{"formula": "aqueous [SbCl2(OH)4]⁻", "case": "octahedral, singlet", "xc": "B3LYP-D4/C-PCM with 12 explicit outer waters", "average Sb–Cl bond length [angstrom]": 2.449, "average Sb–O(hydroxide) bond length [angstrom]": 2.012, "number of H-bonds donated to outer-shell waters": 4, "number of hydrogen bonds donated to the solute by outer-shell water molecules": 6}